First-principles data

PBE0-D3(BJ)/SMD//B3LYP-D4 run on Si–N bond-breaking reaction between HF2⁻ and a cluster mimicking silicon nitride (SiH(OH)2-NHSiH3) under aqueous conditions, 3 additional explicit waters, etchant concentration 1 mol/L, associative mechanism, alternative to the lowest-energy path located (remark: this method missed its lab check; ωB97M-V's Si-N barriers are far below those from measured etch rates) finished: activation free energy at 25 °C (largest rise from the reactants or any earlier minimum) = 66.1 kJ/mol
DLPNO-CCSD(T)/CBS//B3LYP-D4 plus ωB97M-V/SMD solvation run on SiF3–OSiH3 + H2O (aqueous Si–O cleavage, SiO2 cluster model), associative pathway in pure water, 3 extra explicit H2O (remark: this method missed its lab check) finished: activation free energy at 25 °C (largest rise from the reactants or any earlier minimum) = 35.7 kJ/mol, log10 of the Eyring rate constant per bond (s⁻¹) in pure water at 25 °C = 6.5
PBE0-D3(BJ)/SMD//B3LYP-D4 run on aqueous-phase water attack on the phosphosilicate glass (PSG) model cluster PO(OH)2-OSi(OH)3 with rupture of the P–O bond, associative pathway in pure water, 3 extra explicit H2O (remark: this method missed its lab check) finished: activation free energy at 25 °C (largest rise from the reactants or any earlier minimum) = 139.3 kJ/mol, log10 of the Eyring rate constant per bond (s⁻¹) in pure water at 25 °C = -11.6
ωB97M-V/C-PCM//B3LYP-D4 run on the aqueous cleavage of the Ge-H bond of GeH(GeH3)2-H (a cluster model of germanium) by F⁻ with NH4⁺, 3 further explicit waters, etchant at 1 mol/L, its parts already together, direct path with no adduct (remark: this method missed its lab check; ωB97M-V's barriers for Ge and SiGe are far above those from measured etch rates) finished: activation free energy at 25 °C (largest rise from the reactants or any earlier minimum) = 163.6 kJ/mol, common logarithm of the transition-state theory (TST) rate per bond per second with 1 molar pre-associated etchant at 25 °C = -15.9
ωB97M-V/SMD//B3LYP-D4 run on HF-assisted reaction of H2O with Si(OSiH3)(OH)2-F (a fluorinated SiO2 model cluster) that breaks the Si-F bond in aqueous solution, 3 additional explicit waters, etchant concentration 1 mol/L, associative mechanism, alternative to the lowest-energy path located (remark: this method missed its lab check) finished: activation free energy at 25 °C (largest rise from the reactants or any earlier minimum) = 80.8 kJ/mol
LC-ωPBE-D3(BJ)/SMD//B3LYP-D4 run on Ge-Ge bond-breaking attack of OH⁻(aq) on the Ge(GeH3)2(OH)-GeH3 cluster model of germanium, 3 additional explicit water molecules, 1 M etchant, associative mechanism (remark: this method missed its lab check; ωB97M-V's barriers for Ge and SiGe are far above those from measured etch rates) finished: activation free energy at 25 °C (largest rise from the reactants or any earlier minimum) = 94.0 kJ/mol, log10 of the Eyring rate constant per bond (s⁻¹) at 25 °C and 1 M etchant = -3.7
LC-ωPBE-D3(BJ)/SMD//B3LYP-D4 run on SiH(GeH3)F–GeH3 + H2O (aqueous Si–Ge cleavage, SiGe cluster model), associative pathway in pure water, 3 extra explicit H2O (remark: this method missed its lab check; ωB97M-V's barriers for Ge and SiGe are far above those from measured etch rates) finished: activation free energy at 25 °C (largest rise from the reactants or any earlier minimum) = 88.6 kJ/mol, log10 of the Eyring rate constant per bond (s⁻¹) in pure water at 25 °C = -2.7
ωB97M-V/SMD//B3LYP-D4 run on B-O bond-breaking step in the etching of borosilicate glass by aqueous F⁻ (cluster model B(OH)2-OSi(OH)3), 3 additional explicit water molecules, 1 M etchant, associative mechanism (remark: this method missed its lab check) finished: activation free energy at 25 °C (largest rise from the reactants or any earlier minimum) = 63.6 kJ/mol, log10 of the Eyring rate constant per bond (s⁻¹) at 25 °C and 1 M etchant = 1.7, Eyring log(k2/M⁻¹ s⁻¹) per bond at 25 °C and infinite dilution = 1.7
ωB97M-V/C-PCM//B3LYP-D4 run on aqueous-phase hydrolysis of the Ga-As linkage by H3O⁺ in the Ga(OH)2(H2O)-AsH2 cluster representing GaAs, no further explicit waters, etchant at 1 mol/L, hydrolysis (remark: this method missed its lab check; the metal has fewer neighbors than in many solids, so may react far more easily than its film; the metal may hold too few waters; with so few waters the separated reactants lie too high, so the etchant seems too reactive; ωB97M-V's barriers on metals are below measured ones) finished: activation free energy at 25 °C (largest rise from the reactants or any earlier minimum) = 91.3 kJ/mol, log10 of the Eyring rate constant per bond (s⁻¹) at 25 °C and 1 M etchant = -3.2
ωB97M-V/SMD//B3LYP-D4 run on aqueous cleavage of the Si-O bond of Si(CH3)3-OSi(OH)3 (a cluster model of a silylated oxide or low-k film) by H2O2 (keeping its O-O bond), 3 additional explicit water molecules, 1 M etchant, associative mechanism (remark: this method missed its lab check) finished: activation free energy at 25 °C (largest rise from the reactants or any earlier minimum) = 136.7 kJ/mol, log10 of the Eyring rate constant per bond (s⁻¹) at 25 °C and 1 M etchant = -11.2, Eyring log(k2/M⁻¹ s⁻¹) per bond at 25 °C and infinite dilution = -11.2
ωB97M-V/SMD//B3LYP-D4 run on the aqueous cleavage of the Ge-H bond of GeH(SiH3)2-H (a cluster model of SiGe) by F⁻, 3 further explicit waters, etchant at 1 mol/L, an alternative to the lowest path found, direct path with no adduct (remark: this method missed its lab check; ωB97M-V's barriers for Ge and SiGe are far above those from measured etch rates) finished: activation free energy at 25 °C (largest rise from the reactants or any earlier minimum) = 184.0 kJ/mol
r²SCAN-D4/SMD//B3LYP-D4 run on aqueous cleavage of the Si-O bond of Si(OPO(OH)2)(OSiH3)2-OSiH3 (a cluster model of SiO2) by OH⁻, 3 additional explicit waters, etchant concentration 1 mol/L, associative mechanism, alternative to the lowest-energy path located (remark: this method missed its lab check) finished: activation free energy at 25 °C (largest rise from the reactants or any earlier minimum) = 50.8 kJ/mol